First-principles data

DFT (r2SCAN) gives Ni3InSn2 (space group P6/mmm) a NN Ni–Sn separation of 2.61 Å and a NN Ni–In separation of 2.64 Å.
r2SCAN + SOC gives BaLaCuTeSe2 (space group Pnma) a bandgap (r2SCAN, SOC included) of 0.97 eV.
DFT (r2SCAN) gives PrPdPb (space group P-62m) a dip position in the reflection spectrum of 560 nm and a reflectance at the dip of 46 %.
DFT (r2SCAN) gives YSc2Se (space group Cmcm) a heat of formation of -0.90 eV atom⁻¹.